First-principles data

Formula; Symmetry; Theory; Incompressibility [GPa]
K2Ca(HF2)4; P4/nnc; r2SCAN meta-GGA; 37
TlInTeO6; P42nm, tetragonal; r²SCAN+rVV10; 170
Ni5AuB4; C2/m; DFT (PBEsol); 248
V5O12; P-1; r²SCAN+U; 41